Computed values

1. gallium arsenide, Co$_{\mathrm{Ga}}$ defect, charge -1, spin 3/2, about Td symmetry, nucleus: As with 4 Ga at 2.45 to 2.46 Å, 6.18 Å from the atom with the most spin, mean of 12 alike: PBEsol on HSE06 geometries eQV_zz/h at the ⁷⁵As nucleus -5.21 MHz, Voronoi spin population of the atom 0.015 electrons
2. zinc telluride, Cl$_{\mathrm{Te}}$–V$_{\mathrm{Zn}}$ complex, q = -1, C3v: HSE06 at r²SCAN's lattice ⟨d(Cl–Zn)⟩ (defect Cl, 3 neighbors, 64-site cell, 1 k-point) 2.562 Å
3. O interstitial near the interface of SiO$_{2}$ and Si$_{0.75}$Ge$_{0.25}$(001) strained to Si, 2.4 Å into the amorphous SiO2 from interface 1, bonded to 2 Si at charge 0, bonded to 2 Si at charge -2, Fermi level at the VBM of Si0.75Ge0.25, against O2 molecules: DFT-HSE06 (remark: one site in one model; the defect moves or rebonds away from this site; its depth differs with its charge; not checked against measurements) formation energy, charge state -1 1.46 eV
4. H-decorated B_Si near the interface of a HfO$_{2}$/SiO$_{2}$ stack on Si$_{0.75}$Ge$_{0.25}$(001) strained to the Si lattice, 7.3 Å into the Si$_{0.75}$Ge$_{0.25}$ from interface 1, its upper (001) face against SiO$_{2}$: DFT-HSE06 (remark: one site in one model; this method missed its lab check) a$_{iso}$ (29Si, atom with the most spin, q = -1) -143.8 MHz
5. normal Si-Si bond with an extra O atom near the interface of SiO$_{2}$ on the (001) face of relaxed Si$_{0.25}$Ge$_{0.75}$, 0.7 Å deep in Si$_{0.25}$Ge$_{0.75}$, measured from interface 2: DFT-HSE06 (remark: one site in one model) spin-only total magnetic moment of the supercell, charge state 0 0.00 μB, O–Si bond length, the shortest bond of the O atom, in charge state 0 1.622 Å, net atomic charge on the O atom from IAO population analysis, charge state 0 -0.92 e
6. TiN(111):O (full layer at next-N sites) with H on 1 in 3 O, band of the antisymmetric Ti-O stretch of O bonded to three Ti (16 modes per cell), 0.9 nm² supercell: r²SCAN+rVV10 (remark: not checked against measurements; an idealized termination) infrared intensity per cell for polarization perpendicular to the surface 0.0 km/mol
7. trimolybdenum silicide (space group Pm-3n, cubic), Ir diffusing by the vacancy mechanism, substituting for Mo, as a complex with a vacant Mo site: RPBE on r²SCAN geometries (remark: not checked against measurements; an upper bound; activation energies built on it missed their lab check) migration barrier E$_{m}$ (∥ [010]) 2.74 eV, upper bound on the migration barrier for three-dimensional diffusion 2.81 eV, energy of the highest solute–vacancy exchange transition state above the lowest-energy solute–vacancy pair 1.90 eV
8. clean (110) surface of tungsten, N atom (bonded to 2 C and Si, and to W of the surface) of intact adsorbed SiMe3(NEt2), adsorption density 0.88 nm⁻²: r²SCAN on r²SCAN+rVV10 geometries Bader effective charge of nitrogen in the ground state -1.44 e, Bader charge of N with the core hole (hole charge included) -1.30 e, increase in the adsorbate's Bader electron population with the core hole (an overestimate of the charge transfer) 0.43
9. the gas-phase oxygen transfer NiCl2 + N2O → NiOCl2 + N2: ωB97M-V//ωB97X-D3(BJ) (remark: this method missed its lab check on activation energies; a far lower saddle may exist) activation enthalpy at 298 K (from separated reactants, quintet path) 261.8 kJ/mol
10. (0001) face of beta-Si$_{3}$N$_{4}$ carrying 6.0 NH$_{2}$ sites and 6.0 NH sites per nm², band of the symmetric N-H stretch of weakly hydrogen-bonded NH2 bonded to Hf and Si (2 modes per cell) at the reacting site after the step N-H* + N-HfCl3* → (N)2HfCl2* + HCl (earlier: HfCl4 binds at N-H and loses Cl as HCl), 1.5 nm² supercell: rev-vdW-DF2 (remark: such values missed their lab check in r2SCAN+rVV10; the product may have lower forms) mean harmonic wavenumber weighted by IR intensity 3292 cm⁻¹
11. monoclinic HfO2 (space group P21/c), Ca on Hf's site next to Ti on Hf's site, in its lowest form at each charge: DFT-HSE06 (remark: the pair may not be bound; the supercell may bias an open shell's anisotropy; its two charges lie on unlike sites or axes; not checked against measurements) (-2/-3) charge transition level above the VBM at -1.5% hydrostatic volume change 4.464 eV, (-2/-3) charge transition level above the VBM at +1.5% hydrostatic volume change 4.318 eV, thermodynamic transition level ε(-2/-3) relative to the valence band maximum under -2% biaxial strain in the (001) plane 4.668 eV, thermodynamic transition level ε(-2/-3) relative to the valence band maximum under +2% biaxial strain in the (001) plane 4.145 eV, defect level E(-2/-3) − E$_{v}$, uniaxially stressed along [100] to -1% strain 4.438 eV, defect level E(-2/-3) − E$_{v}$, uniaxially stressed along [100] to +1% strain 4.323 eV
12. germanium, Sb$_{\mathrm{Ge}}$–V$_{\mathrm{Ge}}$ complex, at the measured lattice, charge 0, spin 1/2, about Cs symmetry, nucleus: Ge with 3 Ge at 2.47 to 2.57 Å, 3.64 Å from the atom with the most spin, mean of 2 alike: PBEsol on HSE06 geometries (remark: another electronic state than HSE06's) Voronoi spin population of the atom 0.028 electrons
13. Mo(N(CH3)2)4 adsorbed on Mo(321) precovered with 13.2 O per nm², 1.67 nm² cell: r²SCAN+rVV10//rev-vdW-DF2 (remark: the same calculation in rev-vdW-DF2 missed its lab check on clean surfaces; the layer has a lower arrangement that the search missed) energy of adsorption (negative = exothermic) -4.93 eV
14. OH-covered a-SiO$_{2}$ with 4.1 OH nm⁻², reaction O-H* + O-Sb(OEt)2* → (O)2Sb(OEt)* + EtOH (later ligand exchange; following O-H* + Sb(OEt)3 → O-Sb(OEt)2* + EtOH; the grafted Sb is bonded to one O of the surface), surface cell area 1.45 nm²: ωB97M-V//r²SCAN+rVV10 (remark: r2SCAN+rVV10 missed its lab check on barriers; one patch of a glass that a learned potential made) barrier height 0.81 eV, reverse activation barrier measured from the adsorbed final state 0.15 eV, overall energy barrier including desorption (largest rise from any state to a later one) 0.81 eV
15. unsupported 8-cation-layer Hf$_{0.5}$Zr$_{0.5}$O$_{2}$ (110) slab cleaved from the monoclinic P21/c phase, alternating Hf and Zr planes, 3 O adsorbed as peroxide on each surface per 38 Å² cell: r²SCAN+rVV10 (remark: not checked against measurements) mean cation–anion bond length in cation layer 7 (numbered from the higher-vacuum-level side) 2.161 Å, mean cation–anion bond length in cation layer 8 (numbered from the higher-vacuum-level side) 2.100 Å
16. zircon-type hafnium silicate, Ti$_{\mathrm{Hf}}$ defect, charge -1, spin 1/2, about D2d symmetry, nucleus: Si with 4 O at 1.61 to 1.63 Å, 3.6 Å from the atom with the most spin, mean of 4 alike: PBEsol on HSE06 geometries Voronoi spin population of the atom 0.003 electrons
17. the aqueous cleavage of the Si-Ge bond of SiH3-GeH3 (a cluster model of SiGe) by HF2⁻ with NH4⁺, 3 further explicit waters, etchant at 1 mol/L, its parts already together, an alternative to the lowest path found, associative path: ωB97M-V/C-PCM//B3LYP-D4 (remark: this method missed its lab check; ωB97M-V's barriers for Ge and SiGe are far above those from measured etch rates) effective activation Gibbs energy at 25 °C (maximum rise above the lowest preceding minimum, reactants included) 93.4 kJ mol⁻¹
18. CF2C(O)CC(CF)O adsorbed on Al/Cu-terminated η2-CuAl(001) (axes b < c < a): rev-vdW-DF2 (remark: some starts fell apart, so it may be short-lived) sum of net atomic Bader charges over the adsorbate -3.11 e, ΔWF on adsorption, 1.48 nm² per adsorbate 0.86 eV, highest-frequency harmonic mode of the adsorbate 1544 cm⁻¹
19. a-In–Ga–Zn–O with cation ratio In:Ga:Zn = 3:1:1, In atom (bonded to 5 O; 2.79 Å from the defect) at interstitial H (charge -1; as a hydroxyl; nearest metals In at 2.7 Å, In at 2.7 Å, In at 2.7 Å, In at 2.8 Å and Ga at 3.1 Å): LAK on r²SCAN geometries (remark: such values missed their lab check, which had only other elements; a learned potential made the glass; metals trap two of the electrons, and in HSE06 such forms are almost never as stable as charge +1; includes a lasting rearrangement of the glass; the sign means little, as η is near 1) QCC C_Q for In-115 -114 MHz
20. alpha-tin monoxide, K$_{\mathrm{Sn}}$–V$_{\mathrm{O}}$ complex, charge state +1: DFT-r2SCAN (remark: such values missed their lab check) initial-state O 1s core-level binding energy shift relative to the pristine crystal for an atom 4.8 Å from the defect center 0.42 eV, initial-state O 1s core-level binding energy shift relative to the pristine crystal for an atom 5.9 Å from the defect center 0.27 eV
21. the reaction SiH2Cl2* → SiHCl2* + H* on Si-terminated CoSi2(111) precovered with 2.7 Me-amd per nm², 1.49 nm² cell, Me-amd: N,N'-dimethylacetamidinate: optB88-vdW//rev-vdW-DF2 (remark: the same calculation in rev-vdW-DF2 missed its lab check on clean surfaces' barriers; the layer has a lower arrangement that the search missed; the clean surface's cell may differ in width; the clean surface's value is doubtful; it binds differently on the clean surface) difference in gas-referenced transition-state energy between the covered and clean surfaces (covered − clean) -0.80 eV
22. Ga7AlAs8 (space group F-43m), Re on Ga's site, an ordered alloy, on the 4a site with 4 As neighbours at a mean 2.46 Å: DFT-r2SCAN Bader charge on Re for defect charge state q = +2 0.54 e, Bader charge on Re for defect charge state q = +1 0.48 e, Bader charge on Re for defect charge state q = 0 0.41 e
23. corundum (alumina), Y$_{\mathrm{Al}}$–Y$_{\mathrm{Al}}$ complex, charge -1, spin 1/2, about C1 symmetry, nucleus: Al with 6 O at 1.81 to 1.99 Å, 4.73 Å from the atom with the most spin: DFT-HSE06 (remark: the isotropic part lacks core polarization) smallest-magnitude principal component of A(²⁷Al) 44.6 MHz, principal ²⁷Al hyperfine coupling of second-largest magnitude 44.7 MHz, largest-magnitude principal component of A(²⁷Al) 49.0 MHz
24. CH$_{2}$ adsorbed on the CH$_{3}$-precovered (8.6 nm⁻²), Al/Sc-terminated Al$_{3}$Sc(111) surface, 1.16 nm² surface supercell: RPBE//rev-vdW-DF2 (remark: the same calculation in rev-vdW-DF2 missed its lab check on clean surfaces) formation energy w.r.t. CH$_{4}$(g) + H$_{2}$(g) 1.82 eV, change in adsorption energy relative to the clean surface (positive = weaker binding) 0.96 eV
25. O-covered Ir(111) (0.25 ML, fcc sites, 2×2), Cl atom (in Cl4Nb; bonded to Nb, and to Ir of the surface; Cl-Nb 2.52 Å, Cl-surface Ir 2.42 Å; one of 2 alike) of reacted NbCl5 (split into Cl4Nb (on Ir and O) and Cl (on Ir)), adsorption density 0.98 nm⁻²: r²SCAN+rVV10 (remark: other products may be lower) z coordinate relative to the highest non-hydrogen atom of the slab without adsorbate 1.2 Å
26. N on O's site near the interface of amorphous Al2O3 on amorphous InGa3Zn2O8, 1.8 Å into the amorphous Al2O3 from interface 1, at a site bonded to 2 Al + 1 Ga: DFT-HSE06 (remark: one site in one model; this method missed its lab check; includes rebonding) Franck–Condon (vertical) transition level from charge 0 to -1, above E$_{v}$ of a-InGa$_{3}$Zn$_{2}$O$_{8}$ 3.78 eV, lattice relaxation energy following the vertical 0 → -1 transition 1.31 eV, Franck–Condon (vertical) transition level from charge -1 to 0, above E$_{v}$ of a-InGa$_{3}$Zn$_{2}$O$_{8}$ 0.58 eV, lattice relaxation energy following the vertical -1 → 0 transition 1.88 eV, configuration-coordinate difference ΔQ between the 0 and -1 charge states 5.2 amu^½ Å
27. gallium nitride, Cd$_{\mathrm{Ga}}$–Sn$_{\mathrm{Ga}}$ complex, charge +1, spin 1/2, about Cs symmetry, nucleus: Cd with 4 N at 2.13 to 2.25 Å, part of the defect, 2.25 Å from the atom with the most spin: DFT-HSE06 Voronoi spin population of the atom 0.045 electrons, s-projected spin magnetization within the atom's PAW sphere -0.016 electrons, p-projected spin magnetization within the atom's PAW sphere 0.029 electrons, d contribution to the site's PAW-sphere spin magnetisation 0.040 electrons, N$_{f}$↑ − N$_{f}$↓ in the atom's PAW sphere 0.003 electrons
28. gaseous SnEt, name: ethyltin: G0W0@ωB97X-D3(BJ)//ωB97X-D3(BJ) (remark: not checked against measurements) binding energy of occupied level 7 counted down from the HOMO, degenerate levels counted once 13.7 eV, binding energy of occupied level 8 counted down from the HOMO, degenerate levels counted once 14.8 eV, binding energy of occupied level 9 counted down from the HOMO, degenerate levels counted once 14.9 eV, binding energy of occupied level 10 counted down from the HOMO, degenerate levels counted once 15.1 eV, binding energy of occupied level 11 counted down from the HOMO, degenerate levels counted once 20.0 eV, binding energy of occupied level 12 counted down from the HOMO, degenerate levels counted once 23.8 eV
29. amorphous indium gallium oxide with an atomic In:Ga ratio of 3:1, H atom (neighbours Ga at 1.65 Å (which has 4 O), In at 1.81 Å (5 O); nearest O at 2.44 and 2.47 Å; H at 2.08 Å) at an O vacancy holding two H (charge 0; as two H on metals; the missing O was bonded to 3 In and 1 Ga; nearest metals Ga at 2.1 Å, In at 2.2 Å, In at 2.2 Å, In at 2.3 Å and In at 3.6 Å): HSE06 on r²SCAN geometries (remark: such values missed their lab check, which had only other elements; a learned potential made the glass) NQCC C_Q for ²H 0.084 MHz, asymmetry parameter of the nuclear quadrupole interaction 0.30
30. single W adatom on Ru-substituted Al(111) (Ru in 1/4 of the top layer): r²SCAN+rVV10 (remark: this method missed its lab check on metal adatoms; probably depends on the cell's size; functionals disagree on its spin; the added element's arrangement is assumed; one such structure, met by chance) E$_{ads}$ (free-atom reference) after it has entered or rearranged the surface -7.278 eV
31. niobium nitride (space group P-6m2, hexagonal), F$_{\mathrm{i}}$ defect, at 1 bar F$_{2}$, assuming no compound formation: r²SCAN+rVV10 on rescaled r²SCAN geometries (remark: not checked against measurements) log₁₀ c$_{eq}$ (dissolved F atoms per host atom, T = 100 °C) -10.5, log₁₀ c$_{eq}$ (dissolved F atoms per host atom, T = 400 °C) -8.1, log₁₀ c$_{eq}$ (dissolved F atoms per host atom, T = 800 °C) -7.0
32. zinc-blende InP (space group F-43m), Pt on In's site, charge +1, spin 1, about Cs symmetry, nucleus: P with 1 Pt at 2.36 Å and 3 In at 2.60 to 2.61 Å, 2.36 Å from the atom with the most spin: DFT-HSE06 (remark: the ground state is unsure; the isotropic part lacks core polarization) ³¹P Fermi contact hyperfine constant 144 MHz, ³¹P anisotropic hyperfine coupling constant b (A∥ = a + 2b) 34.2 MHz